We ran r2SCAN+rVV10 on fluorine on the oxygen sublattice at the 180-degree (11-20) domain wall in R3c-phase LiNbO3 (Y wall, q = +1, defect at rhombohedral fractional coordinates (0.25, 0.625, 0.875) of the non-polar parent, wall area per defect 82 Å²) (remark: not checked against measurements; uncorrected for its images' field, which can attract the wall) and found that its barrier for the wall to step through the defect (easier direction) is 0.099 eV, its barrier for the wall to step through the defect (harder direction) is 0.236 eV, its highest overall climb for the wall to pass the defect (easier direction) is 0.267 eV and its highest overall climb for the wall to pass the defect (harder direction) is 0.286 eV.

When Yb_Hf at the 180° domain wall on (010) in polar orthorhombic Hf0.5Zr0.5O2 (space group Pca2_1) (X2^- mode changes sign across the DW, polar layers unshifted (locally Pbca), [001] layered cation ordering, q = -1, site (0, 0, 0) in the nonpolar reference cell, 1 defect/53 Å² of DW, DW motion by O shifts across the cation plane) is calculated with r2SCAN+rVV10 (remark: not checked against measurements; uncorrected for its images' field, which can attract the wall), the barrier for the wall to step through the defect (easier direction) is 0.828 eV, the barrier for the wall to step through the defect (harder direction) is 0.859 eV, the highest overall climb for the wall to pass the defect (easier direction) is 0.828 eV and the highest overall climb for the wall to pass the defect (harder direction) is 0.859 eV.

When Sc_Al–V_N pair at the 180° (10-10) DW in wurtzite-phase AlN (zigzag IDB* wall, defect with q = +1 at (0.333, 0.667, 0) + (0.333, 0.667, 0.5) (non-polar parent cell, fractional), A_wall = 93 Å² per defect, flat-wall switching path) is calculated with HSE06 on r2SCAN+rVV10 geometries (remark: not checked against measurements; uncorrected for its images' field, which can attract the wall), the barrier for the wall to step through the defect (easier direction) is 2.775 eV, the barrier for the wall to step through the defect (harder direction) is 3.305 eV, the highest overall climb for the wall to pass the defect (easier direction) is 3.305 eV and the highest overall climb for the wall to pass the defect (harder direction) is 3.555 eV.

We ran PBEsol on r2SCAN+rVV10 geometries on a proton sitting on O at the 180° domain wall parallel to (100) in the polar orthorhombic Pca2₁ phase of Hf0.5Zr0.5O2 (with the tetragonal pattern reversed and the polar layers in register, cations ordered in planes that alternate along c, charge +1, defect at (0.25, 0.75, 0.25) of the non-polar parent's cell, 3-fold O site, one defect per 51 Å² of wall, wall moving with oxygen crossing the cation plane) (remark: not checked against measurements; uncorrected for its images' field, which can attract the wall) and found that its barrier for the wall to step through the defect (easier direction) is 0.015 eV, its barrier for the wall to step through the defect (harder direction) is 0.219 eV, its highest overall climb for the wall to pass the defect (easier direction) is 0.455 eV and its highest overall climb for the wall to pass the defect (harder direction) is 0.470 eV.

When Sr_Zr at the 180° domain wall on (010) in polar orthorhombic ZrO2 (space group Pca2_1) (tetragonal motif maintained across the boundary, polar layers not offset, defect with charge -2 at (0, 0, 0) in the paraelectric parent cell, 54 Å² of boundary per defect, boundary motion via O ions shifting inside their own cation tetrahedra) is calculated with PBEsol on r2SCAN+rVV10 geometries (remark: not checked against measurements; the periodic cell distorts the wall's potential step; the wall slides freely from some places; uncorrected for its images' field, which can attract the wall), the barrier for the wall to step through the defect (easier direction) is 0.116 eV, the barrier for the wall to step through the defect (harder direction) is 0.139 eV, the highest overall climb for the wall to pass the defect (easier direction) is 0.304 eV and the highest overall climb for the wall to pass the defect (harder direction) is 0.348 eV.

When Hf in place of Nb at the 180° domain wall on (11-20) in R3c LiNbO3 (the Y wall, charge -1, defect at (0.5, 0.5, 0.5) of the non-polar parent's rhombohedral cell, one defect per 82 Å² of wall) is calculated with HSE06 on r2SCAN+rVV10 geometries (remark: not checked against measurements; uncorrected for its images' field, which can attract the wall), the barrier for the wall to step through the defect (easier direction) is 0.093 eV, the barrier for the wall to step through the defect (harder direction) is 0.096 eV, the highest overall climb for the wall to pass the defect (easier direction) is 0.341 eV and the highest overall climb for the wall to pass the defect (harder direction) is 0.343 eV.

When W_Hf at the 180° domain wall on (100) in polar orthorhombic Hf0.5Zr0.5O2 (space group Pca2_1) (with the tetragonal pattern reversed and the polar layers in register, cations ordered in planes that alternate along c, charge +2, defect at (0, 0, 0) of the non-polar parent's cell, one defect per 51 Å² of wall, wall moving with oxygen crossing the cation plane) is calculated with r2SCAN+rVV10 (remark: not checked against measurements; uncorrected for its images' field, which can attract the wall), the barrier for the wall to step through the defect (easier direction) is 0.219 eV, the barrier for the wall to step through the defect (harder direction) is 0.310 eV, the highest overall climb for the wall to pass the defect (easier direction) is 0.281 eV and the highest overall climb for the wall to pass the defect (harder direction) is 0.310 eV.

When substitutional C on the N site at the 180° domain wall lying in the (10-10) plane of wurtzite AlN (zigzag-type IDB*, defect charge state -1, defect coverage of one per 93 Å² of wall, planar wall displacement) is calculated with LDA on r2SCAN+rVV10 geometries (remark: not checked against measurements; uncorrected for its images' field, which can attract the wall), the barrier for the wall to step through the defect (easier direction) is 2.801 eV, the barrier for the wall to step through the defect (harder direction) is 2.887 eV, the highest overall climb for the wall to pass the defect (easier direction) is 3.035 eV and the highest overall climb for the wall to pass the defect (harder direction) is 3.055 eV.